[GAM] sodium cesium niobium oxide (Na2CsNbO4) (space group I-42m): electron band mass = 0.63 m_e